- beta-Ga2O3, point defect Li_Ga, charge 0, spin 1, on the Ga site with 4 O at a mean 1.84 Å, about C1 symmetry, nucleus: Ga with 6 O at 1.92 to 2.08 Å, 4.41 Å from the atom with the most spin: DD-PBE0 on HSE06 geometries quadrupole coupling eQVzz/h of ⁶⁹Ga -9.85 MHz, net spin on the atom (in its Voronoi cell) -0.006 electrons
- wurtzite GaN, (S_N–Va_Ga) defect complex, charge -1, spin 1/2, about C1 symmetry, nucleus: Ga with 4 N at 1.93 to 1.96 Å, 1.93 Å from the atom with the most spin: DD-PBE0 on HSE06 geometries quadrupole coupling eQVzz/h of ⁶⁹Ga 14.2 MHz, net spin on the atom (in its Voronoi cell) -0.004 electrons
- InGaZnO4 [P2/m], N on O's site next to a vacancy of In, Ga and Zn ordered in rows, charge -1, spin 1/2, on the In site with 6 O at a mean 2.19 Å and the O site with 1 Ga and 3 In at a mean 2.15 Å, about C1 symmetry, nucleus: Ga with 4 O at 1.83 to 2.09 Å and 1 N at 2.00 Å, 2.0 Å from the atom with the most spin: DD-PBE0 on HSE06 geometries (remark: this charge is never the stable one) quadrupole coupling eQVzz/h of ⁶⁹Ga -21.9 MHz, net spin on the atom (in its Voronoi cell) 0.000 electrons